{"compound": "TaV2N3", "space_group": "R32", "system": "on the lattice of TaW2N3", "method": "MS-B86bl", "electronic DOS in a window of about ±0.2 eV centered on the Fermi energy [states/eV per atom]": 0.079}
{"compound": "Co2ZrAs2", "space_group": "No. 139", "method": "HSE06", "electronic DOS in a window of about ±0.2 eV centered on the Fermi energy [states/eV per atom]": 0.268, "spin polarisation of the electronic states near the Fermi level [%]": -22.55, "largest local spin magnetic moment μ_spin [μB]": 0.977}
{"compound": "RhRuHf2", "space_group": "No. 225", "method": "PBEsol", "electronic DOS in a window of about ±0.2 eV centered on the Fermi energy [states/eV per atom]": 0.805, "mean Fermi velocity ⟨v_F⟩ [10⁵ m/s]": 4.017}
{"compound": "Ti2AuAg3", "space_group": "P4mm", "method": "AM05", "electronic DOS in a window of about ±0.2 eV centered on the Fermi energy [states/eV per atom]": 0.691, "spin polarisation of the electronic states near the Fermi level [%]": 16.93, "largest local spin magnetic moment μ_spin [μB]": 0.376}
{"compound": "Al2CuRu", "space_group": "No. 160", "method": "revTPSS", "electronic DOS in a window of about ±0.2 eV centered on the Fermi energy [states/eV per atom]": 0.524}
{"compound": "IrMoSr", "space_group": "No. 129", "method": "HSE06", "electronic DOS in a window of about ±0.2 eV centered on the Fermi energy [states/eV per atom]": 0.682, "Voigt–Reuss–Hill shear modulus [GPa]": 31.10, "isotropic Young's modulus in the Voigt–Reuss–Hill (VRH) scheme [GPa]": 81.96, "stiffness matrix element C11 [GPa]": 179.2, "stiffness matrix element C12 [GPa]": 91.87, "stiffness matrix element C13 [GPa]": 48.16}
{"compound": "Zr2InN", "space_group": "R-3m", "method": "rVV10", "electronic DOS in a window of about ±0.2 eV centered on the Fermi energy [states/eV per atom]": 0.449, "mean Fermi velocity ⟨v_F⟩ [10⁵ m/s]": 3.861}
{"compound": "Zn2SnMgTe4", "space_group": "No. 12", "system": "in the unit cell of CdSnZn2Te4", "method": "r2SCAN", "electronic DOS in a window of about ±0.2 eV centered on the Fermi energy [states/eV per atom]": 0.130}
{"compound": "MnBaN3", "space_group": "No. 63", "method": "HSE06", "electronic DOS in a window of about ±0.2 eV centered on the Fermi energy [states/eV per atom]": 0.221}
{"compound": "AuCaSb", "space_group": "No. 186", "method": "optB86b-vdW", "electronic DOS in a window of about ±0.2 eV centered on the Fermi energy [states/eV per atom]": 0.080}
{"compound": "Ca4Pd", "space_group": "Pm-3m", "method": "LDA", "electronic DOS in a window of about ±0.2 eV centered on the Fermi energy [states/eV per atom]": 0.680}
{"compound": "Hf4Al2CF", "space_group": "P-3m1", "method": "HSE06", "electronic DOS in a window of about ±0.2 eV centered on the Fermi energy [states/eV per atom]": 0.327}